formula & system & method & remark & EB(Zn 2p) − ⟨EB(Zn 2p, defect-free film)⟩ [eV] \\
\hline
amorphous InGaZnO4 & Zn atom (neighbours O at 1.98, 2.00 and 2.01 Å; H at 1.65 Å; nearest metal Zn at 2.66 Å; 1.65 Å from the defect) at an O vacancy holding one H (charge +1; as H on metal; the missing O was bonded to 1 Ga and 3 Zn; nearest metals Zn at 1.8 Å, Zn at 1.9 Å, Zn at 2.6 Å, Ga at 3.0 Å and In at 3.4 Å) & HSE06 ΔSCF on r2SCAN geometries & not checked against measurements; a learned potential made the glass; without the cell's charged background, about 0.2 eV higher per unit of positive charge & 0.42 \\